FePd3 in P63/mmc, Co_Fe defect, substitution level 1/6; PET-OMat-S (machine-learned potential); ΔE_sub: 0.6 eV
TiNb3Co7Cu in R3m, Li_Cu defect, substitution level 1/4; DFT-HSE06; ΔE_sub: 0.7 eV